Simulation summary

## Cu2SiS3 (Cmc21)
N12 results
remark: doubtful: it includes the strain energy of another functional's geometry
formation energy: -0.43 eV/atom

## orthorhombic MgCd2Y3Au2Ag (Amm2, no. 38)
LDA results
remark: doubtful: it includes the strain energy of another functional's geometry
formation energy: -0.62 eV/atom